Simulation summary

At the revPBE level, ordered Ta$_{0.5}$Nb$_{0.5}$N [Pmm2, No. 25] (biaxial ε$_∥$ = +2%, (010) plane) (remark: doubtful) shows a near-Fermi-level density of states (DOS, window half-width ≈ 0.2 eV) of 0.051 states/eV per atom. According to GGA-PBE, SrNi$_2$As$_2$ [P4/nmm, No. 129] (using the SrPt$_2$As$_2$ cell parameters) has a near-Fermi-level density of states (DOS, window half-width ≈ 0.2 eV) of 0.741 states/eV per atom. At the SCAN level, VPtSi [F-43m, No. 216] (using the VRuSi cell parameters) shows a near-Fermi-level density of states (DOS, window half-width ≈ 0.2 eV) of 0.505 states/eV per atom, an average Fermi velocity of 2.397 10⁵ m/s, a spin polarization near the Fermi level of 100 % and a maximum spin magnetic moment on a single atom of 1.009 μ_B. According to GGA-PBE, HfZr$_3$CN$_3$ [Amm2, No. 38] (-1.2% [001] uniaxial strain) has a near-Fermi-level density of states (DOS, window half-width ≈ 0.2 eV) of 0.270 states/eV per atom, a ΔE vs. the undeformed cell of 2.792 meV atom⁻¹ and an axial stress under uniaxial loading (tensile positive) of -6.318 GPa.